Si(110), with one H on each top Si atom, etch step (*Si)(*SiH)SiF2 + HF(g) + H2O(g) → (*SiH)SiF3 + *SiH + H2O(g) (HF breaking the Si-Si back bond, with H2O as the proton's relay; once the site has reacted with 1 HF), 1.25 nm² cell by rev-vdW-DF2//r²SCAN+rVV10 (remark: not checked against measurements) -> coadsorption energy E_coads of both reactant molecules (negative = bound) -0.84 eV, overall reaction energy (isolated reactants to isolated products) -1.81 eV, reaction energy before product desorption (relative to isolated reactants) -1.82 eV, energy required to desorb the volatile reaction product 0.01 eV
α-quartz SiO2(0001) with a geminal silanol density of 9.7 nm⁻², etch step (*O)2Si(OH)2 + H2O(g) + H2O(g) → (*O)Si(OH)3 + *OH + H2O(g) (H2O breaking the Si-O back bond, with a second H2O as the proton's relay), computational cell spanning 1.44 nm² in the surface plane by HSE06-D3(BJ)//r²SCAN+rVV10 with a ωB97M-V cluster correction (remark: not checked against measurements) -> coadsorption energy E_coads of both reactant molecules (negative = bound) -1.05 eV, overall reaction energy (isolated reactants to isolated products) 0.93 eV, reaction energy before product desorption (relative to isolated reactants) 0.34 eV
Si0.5Ge0.5(100) 2×1 with a single H bonded to each dimer atom, etch step (*Ge)2(*SiH)GeF + HF(g) + H2O(g) → (*Ge)(*SiH)GeF2 + *GeH + H2O(g) (HF breaking the Ge-Ge back bond, with H2O as the proton's relay), simulation cell with a 1.22 nm² cross-section parallel to the surface by HSE06-D3(BJ)//r²SCAN+rVV10 (remark: not checked against measurements; one random arrangement of the alloy) -> coadsorption energy of the two molecules before reaction (negative = bound) -0.95 eV, overall reaction energy, separated reactants to separated products 0.16 eV, ΔE from separated reactants to adsorbed products, prior to desorption -0.26 eV, desorption energy of the gaseous reaction product 0.42 eV
GaAs(110), with one OH on each top Ga and one H on each top As, etch step *Ga + *OH + HF(g) + H2O(g) → *Ga-F + H2O(g) + H2O(g) (HF turning OH into H2O, with H2O as the proton's relay), simulation cell with a 1.35 nm² cross-section parallel to the surface by rev-vdW-DF2//r²SCAN+rVV10 (remark: not checked against measurements; the surface is metastable, as it has a lower form) -> coadsorption energy of the two molecules before reaction (negative = bound) -1.31 eV, overall reaction energy, separated reactants to separated products -0.20 eV, reaction energy ΔE = E(separated products) − E(separated reactants), best site found -0.38 eV, ΔE from separated reactants to adsorbed products, prior to desorption -1.51 eV
amorphous InGaZnO4 surface bearing 6.9 OH per square nanometre, etch step *In + *OH + HF(g) + NH3(g) → *In-F + H2O(g) + NH3(g) (HF turning OH into H2O, with NH3 as the proton's relay, with its F going to In), simulation cell with a 1.16 nm² cross-section parallel to the surface by rev-vdW-DF2//r²SCAN+rVV10 (remark: not checked against measurements; one patch of a glass that a learned potential made; the surface is metastable, as it has a lower form) -> coadsorption energy of the two molecules before reaction (negative = bound) -1.54 eV, reaction energy ΔE = E(separated products) − E(separated reactants), best site found -0.48 eV, ΔE from separated reactants to adsorbed products, prior to desorption -1.58 eV
hydroxylated monoclinic-phase HfO2(-111) with a terminal OH density of 2.3 nm⁻², a bridging OH density of 2.3 nm⁻² and 2.3 H2O per nm², etch step *Hf + *OH + HCl(g) + H2O(g) → *Hf-Cl + H2O(g) + H2O(g) (HCl turning OH into H2O, with H2O as the proton's relay), simulation cell with a 1.31 nm² cross-section parallel to the surface by rev-vdW-DF2//r²SCAN+rVV10 (remark: not checked against measurements) -> coadsorption energy of the two molecules before reaction (negative = bound) -1.21 eV, overall reaction energy, separated reactants to separated products -0.37 eV, ΔE from separated reactants to adsorbed products, prior to desorption -1.78 eV, total desorption energy of both gaseous products 1.42 eV
Ge(100)-(2×1), with one H on each dimer atom, etch step (*Ge)2(*GeH)GeF + HF(g) + NH3(g) → (*Ge)2GeF2 + *GeH2 + NH3(g) (HF breaking the Ge-Ge dimer bond, with NH3 as the proton's relay), 1.28 nm² cell by r²SCAN+rVV10 (remark: not checked against measurements) -> coadsorption energy E_coads of both reactant molecules (negative = bound) -1.13 eV, overall reaction energy (isolated reactants to isolated products) -0.66 eV, reaction energy before product desorption (relative to isolated reactants) -0.95 eV, energy required to desorb the volatile reaction product 0.28 eV
amorphous Al2O3 surface bearing 7.2 OH per square nanometre, etch step *Al + *OH + HF(g) + HF(g) → *Al-F + HF(g) + H2O(g) (HF turning OH into H2O, with a second HF as the proton's relay), simulation cell with a 1.11 nm² cross-section parallel to the surface by RPBE//r²SCAN+rVV10 (remark: not checked against measurements; one patch of a glass that a learned potential made; other bonds change too; the surface is metastable, as it has a lower form) -> coadsorption energy of the two molecules before reaction (negative = bound) -1.07 eV
fluorinated wurtzite ZnO(0001), with 5.6 bridging F per nm², etch step *ZnF2 + *O + HF(g) + H2O(g) → *ZnF2-F + *O-H + H2O(g) (HF splitting its H-F bond over ZnF2 and O, with H2O as the proton's relay), 1.08 nm² cell by ωB97M-V//r²SCAN+rVV10 (remark: not checked against measurements; the polar slab has an unscreened field) -> coadsorption energy of the two molecules before reaction (negative = bound) -1.98 eV, reaction energy ΔE = E(separated products) − E(separated reactants), best site found -0.91 eV
β-Si3N4(0001) bearing 6.0 NH2 groups and 6.0 NH groups per nm², reaction N-MoF5* + NH3 + NH3 → N-MoF4(NH2)* + NH3·HF (co-reactant's ligand exchange; following N-H* + MoF6 → N-MoF5* + HF; the grafted Mo is bonded to one N of the surface; one surface proton has also moved), cell cross-section 1.50 nm² parallel to the surface by r²SCAN+rVV10 (remark: not checked against measurements) -> coadsorption energy of the two molecules prior to reaction (negative when bound) -0.99 eV, energy of the adsorbed products relative to the separated reactants, before desorption -0.43 eV